{"formula": "Y₄Co₁₉Ir", "sg": "#65", "xc": "r²SCAN", "density [g cm⁻³]": 8.23, "energy above the lowest-energy combination of other phases [meV/atom]": 32, "cohesive energy (E_coh) [eV/atom]": 4.85, "density of states at the Fermi level [per eV per atom]": 0.74}
{"formula": "AgAlI₄", "sg": "#82", "xc": "r²SCAN", "density [g cm⁻³]": 4.31, "energy above the lowest-energy combination of other phases [meV/atom]": -38, "cohesive energy (E_coh) [eV/atom]": 2.57}
{"formula": "In₂Se₃", "sg": "#164", "xc": "r²SCAN+rVV10", "density [g cm⁻³]": 5.99, "energy above the lowest-energy combination of other phases [meV/atom]": 20, "cohesive energy (E_coh) [eV/atom]": 3.33, "experiment": "In2Se3 (phase not stated): density = 5.67 g/cm³ (300 K), cohesive energy = 3.05 eV per atom (heats of formation)"}
{"formula": "SrLaCuN₂", "sg": "#65", "xc": "r²SCAN", "density [g cm⁻³]": 5.94, "energy above the lowest-energy combination of other phases [meV/atom]": 9, "cohesive energy (E_coh) [eV/atom]": 4.77, "density of states at the Fermi level [per eV per atom]": 0.11}
{"formula": "Ti₂VSiP₅", "sg": "#12", "xc": "r²SCAN+rVV10", "density [g cm⁻³]": 4.00, "energy above the lowest-energy combination of other phases [meV/atom]": 246, "cohesive energy (E_coh) [eV/atom]": 4.76, "density of states at the Fermi level [per eV per atom]": 0.45}
{"formula": "Mn₃Be", "sg": "#139", "xc": "r²SCAN", "density [g cm⁻³]": 6.01, "energy above the lowest-energy combination of other phases [meV/atom]": 99, "cohesive energy (E_coh) [eV/atom]": 3.36, "density of states at the Fermi level [per eV per atom]": 0.71}
{"formula": "Mg₃GeO₅", "sg": "#129", "xc": "r²SCAN", "density [g cm⁻³]": 3.76, "energy above the lowest-energy combination of other phases [meV/atom]": 102, "cohesive energy (E_coh) [eV/atom]": 5.14}
{"formula": "Ag₂Cu(SO₄)F₂", "sg": "#8", "xc": "r²SCAN", "density [g cm⁻³]": 5.16, "energy above the lowest-energy combination of other phases [meV/atom]": 43, "cohesive energy (E_coh) [eV/atom]": 3.74}
{"formula": "Cs₃MnCl₅", "sg": "#140", "xc": "r²SCAN+U", "density [g cm⁻³]": 3.28, "energy above the lowest-energy combination of other phases [meV/atom]": 6, "experiment": "density = 3.35 g/cm³ (Cs3CoCl5 type, directly measured)"}
{"formula": "BaYGe₂", "sg": "#63", "xc": "r²SCAN", "density [g cm⁻³]": 5.48, "energy above the lowest-energy combination of other phases [meV/atom]": 38, "cohesive energy (E_coh) [eV/atom]": 4.29, "density of states at the Fermi level [per eV per atom]": 0.35}
{"formula": "Tm₅OsTe₄", "sg": "#87", "xc": "r²SCAN+rVV10", "density [g cm⁻³]": 9.23, "density of states at the Fermi level [per eV per atom]": 0.437}
{"formula": "Sc₂GaTiO₆", "sg": "#148", "xc": "r²SCAN+U", "density [g cm⁻³]": 4.01, "energy above the lowest-energy combination of other phases [meV/atom]": 81}
{"formula": "NiSnSb₂S₆", "sg": "#14", "xc": "r²SCAN+rVV10", "density [g cm⁻³]": 4.68, "energy above the lowest-energy combination of other phases [meV/atom]": 28, "cohesive energy (E_coh) [eV/atom]": 3.63}
{"formula": "herzenbergite (SnS)", "case": "non-spin-polarized", "xc": "r²SCAN+rVV10", "density [g cm⁻³]": 5.10, "cohesive energy (E_coh) [eV/atom]": 3.79, "experiment": "SnS (Pnma): cohesive energy = 682 kJ/mol, or 3.53 eV per atom (heats of formation); SnS (orthorhombic, Pnma): density = 5.22 g/cm³ (298 K)"}
{"formula": "Si₆B₇P₇H₃₆", "sg": "#5", "xc": "r²SCAN", "density [g cm⁻³]": 0.30, "energy above the lowest-energy combination of other phases [meV/atom]": 34, "cohesive energy (E_coh) [eV/atom]": 3.30}
{"formula": "W₇Se₁₀S₁₂", "sg": "#1", "xc": "r²SCAN+rVV10", "density [g cm⁻³]": 6.05, "energy above the lowest-energy combination of other phases [meV/atom]": 34, "cohesive energy (E_coh) [eV/atom]": 4.83}
{"formula": "Sr2Au2BiAs", "sg": "Pmma", "xc": "r²SCAN+rVV10", "density [g cm⁻³]": 8.78, "energy above the lowest-energy combination of other phases [meV/atom]": 18, "cohesive energy (E_coh) [eV/atom]": 3.78, "density of states at the Fermi level [per eV per atom]": 0.03}
{"formula": "MnCo3", "sg": "P4/mmm", "xc": "r²SCAN", "density [g cm⁻³]": 8.35, "energy above the lowest-energy combination of other phases [meV/atom]": -12, "cohesive energy (E_coh) [eV/atom]": 4.48, "density of states at the Fermi level [per eV per atom]": 0.47}
{"formula": "LuFe₄Si₂", "sg": "#65", "xc": "r²SCAN", "density [g cm⁻³]": 7.57, "cohesive energy (E_coh) [eV/atom]": 4.91, "density of states at the Fermi level [per eV per atom]": 0.809}
{"formula": "Ta₃Sb₄", "sg": "#12", "xc": "r²SCAN+rVV10", "density [g cm⁻³]": 11.51, "energy above the lowest-energy combination of other phases [meV/atom]": 157, "cohesive energy (E_coh) [eV/atom]": 5.23, "density of states at the Fermi level [per eV per atom]": 0.39}
{"formula": "Ti₂CuSn", "sg": "#194", "xc": "r²SCAN", "density [g cm⁻³]": 6.75, "energy above the lowest-energy combination of other phases [meV/atom]": 120, "cohesive energy (E_coh) [eV/atom]": 4.33, "density of states at the Fermi level [per eV per atom]": 0.62}
{"formula": "Be₃P₂", "sg": "#137", "xc": "r²SCAN", "density [g cm⁻³]": 2.24, "cohesive energy (E_coh) [eV/atom]": 3.96, "experiment": "Be3P2 (cubic, anti-Mn2O3 type, Ia-3): density = 2.25 g/cm³ (298 K)"}
{"formula": "rock-salt MnN", "sg": "Fm-3m", "xc": "r²SCAN", "density [g cm⁻³]": 6.23, "cohesive energy (E_coh) [eV/atom]": 4.60, "density of states at the Fermi level [per eV per atom]": 0.305}
{"formula": "Cr₂ZnGe", "sg": "#198", "xc": "r²SCAN", "density [g cm⁻³]": 6.88, "energy above the lowest-energy combination of other phases [meV/atom]": 27, "cohesive energy (E_coh) [eV/atom]": 3.10, "density of states at the Fermi level [per eV per atom]": 0.27}